formula	case	theory	remark	energy relative to the R3m structure [meV/atom]
wurtzite carborundum	wurtzite-type initial configuration	PET-MAD-S 1.6 (machine-learned potential)	doubtful: it includes the strain energy of another functional's geometry	-859.6